Calculated properties

crystal  space group  theory  remark  maximum zone-center phonon frequency (no LO-TO splitting) [1/cm]
Pd2Tl3  P-3m1  GGA-PBEsol  without LO-TO splitting  148